DFT results

When an O atom (bonded to 1 In and 3 Zn; 2.68 Å from the defect) at interstitial H (charge -1; as H on metal; nearest metals Zn at 1.6 Å, Zn at 1.7 Å, Zn at 2.6 Å, Zn at 2.6 Å and Zn at 2.8 Å) in a-In-Zn-O (cation ratio In:Zn = 1:3) is calculated with DFT (r2SCAN) (remark: not checked against measurements; a learned potential made the glass; usually not the lowest form at this charge; includes a lasting rearrangement of the glass; without the cell's charged background, about 0.2 eV higher per unit of positive charge; with the core hole its sign may differ), the O 1s XPS binding energy shift (initial-state approximation) referenced to the mean of all O sites in the defect-free film is -0.01 eV and the O 1s binding energy shift in the initial-state approximation, relative to the same atom without the defect is -0.12 eV. We ran DFT (r2SCAN) on an O atom (bonded to 2 Ga and 1 Zn; 3.40 Å from the defect) at an O vacancy holding one H (charge -1; as H on metal; the missing O was bonded to 2 In, 1 Ga and 1 Zn; nearest metals Zn at 1.6 Å, Ga at 2.2 Å, In at 2.4 Å, Ga at 3.1 Å and In at 3.3 Å) in amorphous InGaZnO₄ (remark: not checked against measurements; a learned potential made the glass; metals trap two of the electrons, and in HSE06 such forms are almost never as stable as charge +1; without the cell's charged background, about 0.2 eV higher per unit of positive charge; with the core hole its sign may differ) and found that its O 1s XPS binding energy shift (initial-state approximation) referenced to the mean of all O sites in the defect-free film is 0.66 eV and its O 1s binding energy shift in the initial-state approximation, relative to the same atom without the defect is 0.07 eV. When an O atom (bonded to 2 In, 1 Ga and 1 Zn; to 1 In, 1 Ga and 1 Zn without the defect; 3.44 Å from the defect) at an O vacancy holding one H (charge -1; as H on metal; the missing O was bonded to 2 In, 1 Ga and 1 Zn; nearest metals Ga at 1.8 Å, In at 1.9 Å, Zn at 2.6 Å, In at 3.0 Å and Ga at 3.6 Å) in non-crystalline In–Ga–Zn oxide with [In]:[Ga]:[Zn] = 1:3:2 is calculated with DFT (r2SCAN) (remark: not checked against measurements; a learned potential made the glass; it may ionize in a larger cell; metals trap two of the electrons, and in HSE06 such forms are almost never as stable as charge +1; without the cell's charged background, about 0.2 eV higher per unit of positive charge; with the core hole its sign may differ), the O 1s XPS binding energy shift (initial-state approximation) referenced to the mean of all O sites in the defect-free film is 0.24 eV and the O 1s binding energy shift in the initial-state approximation, relative to the same atom without the defect is 0.29 eV. When an O atom (bonded to 1 In, 1 Ga and 1 Zn; 2.97 Å from the defect) at interstitial H (charge -1; as H on metal; nearest metals Zn at 1.6 Å, In at 1.9 Å, In at 3.0 Å, Zn at 3.3 Å and Zn at 3.3 Å) in amorphous In-Ga-Zn oxide (In:Ga:Zn = 2:2:1) is calculated with DFT (r2SCAN) (remark: not checked against measurements; a learned potential made the glass; usually not the lowest form at this charge; includes a lasting rearrangement of the glass; without the cell's charged background, about 0.2 eV higher per unit of positive charge; with the core hole its sign may differ), the O 1s XPS binding energy shift (initial-state approximation) referenced to the mean of all O sites in the defect-free film is -0.35 eV and the O 1s binding energy shift in the initial-state approximation, relative to the same atom without the defect is -0.01 eV. We ran DFT (r2SCAN) on an O atom (of a hydroxyl; neighbours Zn at 2.03 Å (which has 4 O), Zn at 2.17 Å (3 O), In at 2.22 Å (6 O); H at 0.971 Å; 0.97 Å from the defect) at interstitial H (charge -1; as a hydroxyl; nearest metals Zn at 2.3 Å, Zn at 2.4 Å, In at 2.5 Å, Zn at 2.8 Å and Zn at 3.1 Å) in non-crystalline In–Ga–Zn oxide with [In]:[Ga]:[Zn] = 1:1:2 (remark: not checked against measurements; a learned potential made the glass; metals trap two of the electrons, and in HSE06 such forms are almost never as stable as charge +1; without the cell's charged background, about 0.2 eV higher per unit of positive charge; with the core hole its sign may differ) and found that its O 1s XPS binding energy shift (initial-state approximation) referenced to the mean of all O sites in the defect-free film is 0.54 eV and its O 1s binding energy shift in the initial-state approximation, relative to the same atom without the defect is 0.75 eV. When an O atom (bonded to 1 In, 2 Ga and 1 Zn; 3.60 Å from the defect) at an O vacancy holding one H (charge +1; as H on metal; the missing O was bonded to 2 In and 1 Ga; nearest metals In at 2.0 Å, In at 2.2 Å, Ga at 2.9 Å, In at 3.3 Å and In at 3.9 Å) in non-crystalline In–Ga–Zn oxide with [In]:[Ga]:[Zn] = 4:1:1 is calculated with DFT (r2SCAN) (remark: not checked against measurements; a learned potential made the glass; includes a lasting rearrangement of the glass; without the cell's charged background, about 0.2 eV higher per unit of positive charge; with the core hole its sign may differ), the O 1s XPS binding energy shift (initial-state approximation) referenced to the mean of all O sites in the defect-free film is 0.17 eV and the O 1s binding energy shift in the initial-state approximation, relative to the same atom without the defect is 0.29 eV. We ran DFT (r2SCAN) on an O atom (bonded to 4 In; 2.70 Å from the defect) at an O vacancy holding one H (charge -1; as H on metal; the missing O was bonded to 3 In; nearest metals In at 1.9 Å, In at 2.0 Å, In at 2.4 Å, In at 2.7 Å and Zn at 4.0 Å) in amorphous In-Zn oxide (In:Zn = 5:1) (remark: not checked against measurements; a learned potential made the glass; the structure isn't a minimum in HSE06; it may ionize in a larger cell; metals trap two of the electrons, and in HSE06 such forms are almost never as stable as charge +1; without the cell's charged background, about 0.2 eV higher per unit of positive charge; with the core hole its sign may differ) and found that its O 1s XPS binding energy shift (initial-state approximation) referenced to the mean of all O sites in the defect-free film is -0.16 eV and its O 1s binding energy shift in the initial-state approximation, relative to the same atom without the defect is -0.20 eV. When an O atom (bonded to 4 In; 3.15 Å from the defect) at an O vacancy (charge +2; the missing O was bonded to 4 In and 1 Ga; nearest metals Ga at 2.2 Å, In at 2.2 Å, In at 2.4 Å, In at 2.5 Å and In at 2.6 Å) in a-In-Ga-O (cation ratio In:Ga = 3:1) is calculated with DFT (r2SCAN) (remark: not checked against measurements; a learned potential made the glass; includes a lasting rearrangement of the glass; without the cell's charged background, about 0.2 eV higher per unit of positive charge; with the core hole its sign may differ), the O 1s XPS binding energy shift (initial-state approximation) referenced to the mean of all O sites in the defect-free film is 0.14 eV and the O 1s binding energy shift in the initial-state approximation, relative to the same atom without the defect is -0.11 eV. We ran DFT (r2SCAN) on an O atom (bonded to 1 In, 1 Ga and 2 Zn; 3.58 Å from the defect) at interstitial H (charge -1; as a hydroxyl; nearest metals Zn at 2.4 Å, Zn at 2.4 Å, Ga at 3.1 Å, In at 3.4 Å and Ga at 3.4 Å) in non-crystalline In–Ga–Zn oxide with [In]:[Ga]:[Zn] = 1:1:4 (remark: not checked against measurements; a learned potential made the glass; metals trap two of the electrons, and in HSE06 such forms are almost never as stable as charge +1; without the cell's charged background, about 0.2 eV higher per unit of positive charge; with the core hole its sign may differ) and found that its O 1s XPS binding energy shift (initial-state approximation) referenced to the mean of all O sites in the defect-free film is 0.46 eV and its O 1s binding energy shift in the initial-state approximation, relative to the same atom without the defect is -0.29 eV. We ran DFT (r2SCAN) on an O atom (bonded to 1 In and 2 Zn; to 2 In and 2 Zn without the defect; 1.88 Å from the defect) at interstitial H (charge -1; as a hydroxyl; nearest metals Zn at 2.5 Å, In at 2.5 Å, In at 2.5 Å, In at 2.7 Å and Zn at 2.9 Å) in non-crystalline In–Ga–Zn oxide with [In]:[Ga]:[Zn] = 4:2:3 (remark: not checked against measurements; a learned potential made the glass; it may ionize in a larger cell; metals trap two of the electrons, and in HSE06 such forms are almost never as stable as charge +1; without the cell's charged background, about 0.2 eV higher per unit of positive charge; with the core hole its sign may differ) and found that its O 1s XPS binding energy shift (initial-state approximation) referenced to the mean of all O sites in the defect-free film is -0.09 eV and its O 1s binding energy shift in the initial-state approximation, relative to the same atom without the defect is -0.68 eV. When an O atom (bonded to 4 In; 2.91 Å from the defect) at an O vacancy holding two H (charge +2; as one H on metal and a hydroxyl; the missing O was bonded to 2 In and 1 Zn; nearest metals In at 2.0 Å, In at 2.1 Å, Zn at 2.3 Å, In at 3.2 Å and Zn at 3.3 Å) in non-crystalline In–Ga–Zn oxide with [In]:[Ga]:[Zn] = 5:1:3 is calculated with DFT (r2SCAN) (remark: not checked against measurements; a learned potential made the glass; without the cell's charged background, about 0.2 eV higher per unit of positive charge; with the core hole its sign may differ), the O 1s XPS binding energy shift (initial-state approximation) referenced to the mean of all O sites in the defect-free film is 0.61 eV and the O 1s binding energy shift in the initial-state approximation, relative to the same atom without the defect is 0.09 eV. We ran DFT (r2SCAN) on an O atom (bonded to 2 In and 2 Zn; 3.66 Å from the defect) at an O vacancy holding one H (charge +1; as H on metal; the missing O was bonded to 2 In and 2 Zn; nearest metals Zn at 2.0 Å, In at 2.3 Å, Zn at 2.4 Å, In at 2.5 Å and Zn at 2.9 Å) in non-crystalline In–Ga–Zn oxide with [In]:[Ga]:[Zn] = 5:1:6 (remark: not checked against measurements; a learned potential made the glass; without the cell's charged background, about 0.2 eV higher per unit of positive charge; with the core hole its sign may differ) and found that its O 1s XPS binding energy shift (initial-state approximation) referenced to the mean of all O sites in the defect-free film is 0.01 eV and its O 1s binding energy shift in the initial-state approximation, relative to the same atom without the defect is 0.15 eV. When an O atom (bonded to 1 In and 3 Zn; 3.76 Å from the defect) at interstitial H (charge +1; as a hydroxyl; nearest metals Zn at 2.4 Å, Zn at 2.4 Å, In at 2.7 Å, In at 2.8 Å and In at 2.8 Å) in non-crystalline In–Ga–Zn oxide with [In]:[Ga]:[Zn] = 2:1:3 is calculated with DFT (r2SCAN) (remark: not checked against measurements; a learned potential made the glass; without the cell's charged background, about 0.2 eV higher per unit of positive charge; with the core hole its sign may differ), the O 1s XPS binding energy shift (initial-state approximation) referenced to the mean of all O sites in the defect-free film is 0.18 eV and the O 1s binding energy shift in the initial-state approximation, relative to the same atom without the defect is 0.44 eV. We ran DFT (r2SCAN) on an O atom (bonded to 4 In; 3.10 Å from the defect) at an O vacancy (charge +2; the missing O was bonded to 2 In and 1 Zn; nearest metals In at 2.0 Å, In at 2.1 Å, Zn at 2.8 Å, Zn at 3.3 Å and Zn at 3.5 Å) in a-In-Zn-O (cation ratio In:Zn = 1:1) (remark: not checked against measurements; a learned potential made the glass; without the cell's charged background, about 0.2 eV higher per unit of positive charge; with the core hole its sign may differ) and found that its O 1s XPS binding energy shift (initial-state approximation) referenced to the mean of all O sites in the defect-free film is 0.04 eV and its O 1s binding energy shift in the initial-state approximation, relative to the same atom without the defect is -0.01 eV. We ran DFT (r2SCAN) on an O atom (bonded to 3 Ga; 3.74 Å from the defect) at interstitial H (charge -1; as H on metal; nearest metals Ga at 1.6 Å, Zn at 2.1 Å, Ga at 2.7 Å, Ga at 3.1 Å and Ga at 3.2 Å) in non-crystalline In–Ga–Zn oxide with [In]:[Ga]:[Zn] = 1:2:1 (remark: not checked against measurements; a learned potential made the glass; usually not the lowest form at this charge; includes a lasting rearrangement of the glass; without the cell's charged background, about 0.2 eV higher per unit of positive charge; with the core hole its sign may differ) and found that its O 1s XPS binding energy shift (initial-state approximation) referenced to the mean of all O sites in the defect-free film is 0.75 eV and its O 1s binding energy shift in the initial-state approximation, relative to the same atom without the defect is 0.01 eV. When an O atom (bonded to 1 In and 2 Ga; 3.04 Å from the defect) at interstitial H (charge -1; as a hydroxyl; nearest metals Ga at 2.4 Å, Ga at 2.4 Å, In at 2.5 Å, In at 2.6 Å and Ga at 3.0 Å) in amorphous In-Ga oxide (In:Ga = 1:5) is calculated with DFT (r2SCAN) (remark: not checked against measurements; a learned potential made the glass; metals trap two of the electrons, and in HSE06 such forms are almost never as stable as charge +1; without the cell's charged background, about 0.2 eV higher per unit of positive charge; with the core hole its sign may differ), the O 1s XPS binding energy shift (initial-state approximation) referenced to the mean of all O sites in the defect-free film is 0.28 eV and the O 1s binding energy shift in the initial-state approximation, relative to the same atom without the defect is 0.20 eV. We ran DFT (r2SCAN) on an O atom (neighbours Ga at 1.84 Å (which has 4 O), Ga at 1.84 Å (4 O), Zn at 1.96 Å (4 O)) in a-Ga-Zn-O (cation ratio Ga:Zn = 1:2) (melt-quench model no. 1, without defects) (remark: not checked against measurements; a learned potential made the glass) and found that its O 1s XPS binding energy shift (initial-state approximation) referenced to the mean of all O sites in the defect-free film is 0.05 eV. When an O atom (bonded to 3 In and 1 Ga; 2.71 Å from the defect) at interstitial H (charge -1; as H on metal; nearest metals In at 1.9 Å, In at 2.0 Å, In at 2.4 Å, Ga at 2.7 Å and Ga at 3.2 Å) in a-In-Ga-O (cation ratio In:Ga = 2:1) is calculated with DFT (r2SCAN) (remark: not checked against measurements; a learned potential made the glass; usually not the lowest form at this charge; without the cell's charged background, about 0.2 eV higher per unit of positive charge; with the core hole its sign may differ), the O 1s XPS binding energy shift (initial-state approximation) referenced to the mean of all O sites in the defect-free film is 0.28 eV and the O 1s binding energy shift in the initial-state approximation, relative to the same atom without the defect is 0.08 eV. We ran DFT (r2SCAN) on an O atom (bonded to 3 In and 1 Zn; 3.78 Å from the defect) at an O vacancy holding two H (charge 0; as two H on metals; the missing O was bonded to 2 In and 2 Zn; nearest metals In at 2.1 Å, Zn at 2.2 Å, Zn at 2.3 Å, In at 2.3 Å and Zn at 3.3 Å) in amorphous In-Zn oxide (In:Zn = 2:1) (remark: not checked against measurements; a learned potential made the glass; with the core hole its sign may differ) and found that its O 1s XPS binding energy shift (initial-state approximation) referenced to the mean of all O sites in the defect-free film is -0.02 eV and its O 1s binding energy shift in the initial-state approximation, relative to the same atom without the defect is 0.09 eV. We ran DFT (r2SCAN) on an O atom (bonded to 2 In and 1 Ga; to 3 In and 1 Ga without the defect; 3.20 Å from the defect) at interstitial H (charge -1; as a hydroxyl; nearest metals Ga at 2.5 Å, Ga at 2.6 Å, In at 2.8 Å, Ga at 3.1 Å and Ga at 3.1 Å) in non-crystalline In–Ga–Zn oxide with [In]:[Ga]:[Zn] = 2:1:1 (remark: not checked against measurements; a learned potential made the glass; it may ionize in a larger cell; metals trap two of the electrons, and in HSE06 such forms are almost never as stable as charge +1; includes a lasting rearrangement of the glass; without the cell's charged background, about 0.2 eV higher per unit of positive charge; with the core hole its sign may differ) and found that its O 1s XPS binding energy shift (initial-state approximation) referenced to the mean of all O sites in the defect-free film is -0.42 eV and its O 1s binding energy shift in the initial-state approximation, relative to the same atom without the defect is -0.23 eV. We ran DFT (r2SCAN) on an O atom (bonded to 3 Ga; 2.65 Å from the defect) at an O vacancy holding two H (charge +2; as one H on metal and a hydroxyl; the missing O was bonded to 4 Ga; nearest metals Ga at 1.8 Å, Ga at 2.1 Å, Ga at 2.2 Å, Ga at 2.4 Å and Ga at 3.3 Å) in amorphous Ga₂O₃ (remark: not checked against measurements; a learned potential made the glass; without the cell's charged background, about 0.2 eV higher per unit of positive charge; with the core hole its sign may differ) and found that its O 1s XPS binding energy shift (initial-state approximation) referenced to the mean of all O sites in the defect-free film is 0.36 eV and its O 1s binding energy shift in the initial-state approximation, relative to the same atom without the defect is -0.06 eV. We ran DFT (r2SCAN) on an O atom (bonded to 4 In; 2.56 Å from the defect) at an O vacancy (charge +2; the missing O was bonded to 4 In; nearest metals In at 2.3 Å, In at 2.5 Å, In at 2.5 Å, In at 2.6 Å and In at 3.1 Å) in amorphous In2O3 (remark: not checked against measurements; a learned potential made the glass; without the cell's charged background, about 0.2 eV higher per unit of positive charge; with the core hole its sign may differ) and found that its O 1s XPS binding energy shift (initial-state approximation) referenced to the mean of all O sites in the defect-free film is 0.42 eV and its O 1s binding energy shift in the initial-state approximation, relative to the same atom without the defect is 0.23 eV. When an O atom (bonded to 1 In and 2 Ga; 3.78 Å from the defect) at an O vacancy (charge 0; the missing O was bonded to 1 In and 2 Ga; nearest metals Ga at 1.6 Å, Ga at 1.7 Å, In at 2.0 Å, Ga at 3.0 Å and Ga at 3.3 Å) in non-crystalline In–Ga–Zn oxide with [In]:[Ga]:[Zn] = 1:4:1 is calculated with DFT (r2SCAN) (remark: not checked against measurements; a learned potential made the glass; with the core hole its sign may differ), the O 1s XPS binding energy shift (initial-state approximation) referenced to the mean of all O sites in the defect-free film is -0.58 eV and the O 1s binding energy shift in the initial-state approximation, relative to the same atom without the defect is 0.02 eV. We ran DFT (r2SCAN) on an O atom (of a hydroxyl; neighbours In at 2.12 Å (which has 6 O), Zn at 2.15 Å (5 O), In at 2.34 Å (6 O); H at 1.005 Å; 1.0 Å from the defect) at interstitial H (charge +1; as a hydroxyl; nearest metals In at 2.5 Å, In at 2.7 Å, In at 2.8 Å, Zn at 2.8 Å and In at 2.9 Å) in amorphous In-Ga-Zn oxide (In:Ga:Zn = 2:1:2) (remark: not checked against measurements; a learned potential made the glass; includes a lasting rearrangement of the glass; without the cell's charged background, about 0.2 eV higher per unit of positive charge; with the core hole its sign may differ) and found that its O 1s XPS binding energy shift (initial-state approximation) referenced to the mean of all O sites in the defect-free film is 0.42 eV and its O 1s binding energy shift in the initial-state approximation, relative to the same atom without the defect is 0.84 eV.